crystal; symmetry; method; electron effective mass m* [m_0]
Rb2AgF3; Immm; r²SCAN; 0.55
KAg2PSe4; I-42m; r²SCAN; 0.19
tetragonal Na2TeO4; I-42m, No. 121; LDA; 0.60
monoclinic In2TeS4; C2/m, No. 12; r2SCAN+D3(BJ)-ATM+SOC; 0.35
orthorhombic CsCuCdSe2; Cmme, No. 67; AK13; 0.61
rhombohedral NaLaSe2; R-3m, No. 166; LDA; 0.55
trigonal CsKCdS2; P3m1, No. 156; r²SCAN; 0.25
triclinic CdHg3H4Br4; P1, No. 1; r²SCAN; 0.55